Within HSEsol, SrH<sub>2</sub> in P6/mmm is found to have a formation energy of -0.25 eV per atom. Measurements on SrH2 (Pnma) find a formation enthalpy of -180.3 kJ/mol (298 K).

Ta<sub>2</sub>CTe<sub>2</sub> in P-3m1 was studied in r²SCAN+rVV10, where its formation energy equals -0.56 eV per atom.

Mg(OH)F in P21/m was studied in vdW-DF3-opt2, where its formation energy equals -2.55 eV per atom.

Within r²SCAN+U, Ra2UZrO6 in Fm-3m is found to have a formation energy of -3.49 eV per atom.

Within GGA-PBE, KAgS in Pnma is found to have a formation energy of -0.73 eV per atom.

Ti<sub>2</sub>SeS<sub>3</sub> in Pm was studied in r²SCAN+rVV10, where its formation energy equals -1.46 eV per atom.

Tl<sub>2</sub>MnO<sub>4</sub> in C2/m was studied in r²SCAN+rVV10, where its formation energy equals -1.27 eV per atom.

Ca<sub>4</sub>Ta<sub>2</sub>O<sub>9</sub> in C2 (spin-paired calculation) was studied in r2SCAN meta-GGA, where its formation energy equals -3.29 eV per atom.

Cu<sub>2</sub>TcI<sub>6</sub> in R-3 was studied in r²SCAN+rVV10, where its formation energy equals -0.18 eV per atom.

K<sub>2</sub>ReF<sub>6</sub> in P-3m1 was studied in r2SCAN meta-GGA, where its formation energy equals -2.77 eV per atom.

NaMnAs in P4/nmm was studied in r2SCAN meta-GGA, where its formation energy equals -0.68 eV per atom.

K3P2Cl9 in P321 was studied in GGA-PBE, where its formation energy equals -1.23 eV per atom.

elpasolite Cs<sub>2</sub>NaLuF<sub>6</sub> was studied in r2SCAN meta-GGA, where its formation energy equals -3.59 eV per atom.

Na5Ni3O8 in C2/m was studied in r2SCAN meta-GGA, where its formation energy equals -1.34 eV per atom.

Within GGA-PBE, Sr<sub>2</sub>Sn in Pnma is found to have a formation energy of -0.63 eV per atom.

MnVN<sub>2</sub> in C2/m was studied in r2SCAN meta-GGA, where its formation energy equals -0.86 eV per atom.

SrSc2F8 in C2/m was studied in HSE06 hybrid DFT, where its formation energy equals -4.10 eV per atom.

PbLuO<sub>2</sub>F in Pnma was studied in r²SCAN+rVV10, where its formation energy equals -3.00 eV per atom.

Within r²SCAN+U+rVV10, NiMn<sub>12</sub>Cl<sub>20</sub>F<sub>6</sub> in P-3 is found to have a formation energy of -1.85 eV per atom.

(H<sub>3</sub>O)CoCl<sub>3</sub> in R3c was studied in r2SCAN meta-GGA, where its formation energy equals -0.93 eV per atom.

Ca4PbO5 in R-3m was studied in r2SCAN meta-GGA, where its formation energy equals -2.76 eV per atom.

Within r2SCAN meta-GGA, Cs<sub>2</sub>Ti<sub>2</sub>O<sub>5</sub> in P-43m is found to have a formation energy of -2.79 eV per atom.

La<sub>2</sub>BeO<sub>4</sub> in P2<sub>1</sub>/m was studied in r2SCAN meta-GGA, where its formation energy equals -3.42 eV per atom.

Within r2SCAN meta-GGA, Hf<sub>4</sub>Nb<sub>2</sub>N<sub>5</sub> in R-3m is found to have a formation energy of -1.61 eV per atom.

Nb<sub>3</sub>W<sub>17</sub> in R3m was studied in r2SCAN meta-GGA, where its formation energy equals -0.04 eV per atom.

Within r²SCAN+rVV10, K<sub>3</sub>Zn<sub>6</sub>Sb<sub>4</sub>As<sub>2</sub> in I4/mmm is found to have a formation energy of -0.36 eV per atom.

Rb2Ag(CN)2 in P-1 was studied in r2SCAN meta-GGA, where its formation energy equals -0.09 eV per atom.

CoTaTe<sub>2</sub> in P2<sub>1</sub>/c was studied in r²SCAN+rVV10, where its formation energy equals -0.30 eV per atom.

Within GGA-PBEsol, KTiF<sub>4</sub> in P4/mmm is found to have a formation energy of -3.15 eV per atom.

H30Si14C6O25 in R-3 was studied in r2SCAN meta-GGA, where its formation energy equals -1.60 eV per atom.

Within r2SCAN meta-GGA, RbCr<sub>2</sub>H<sub>6</sub>F in Cmc2<sub>1</sub> is found to have a formation energy of -0.49 eV per atom.

Dy<sub>4</sub>Ir<sub>7</sub>Sn<sub>6</sub> in R-3m was studied in r2SCAN meta-GGA, where its formation energy equals -0.67 eV per atom.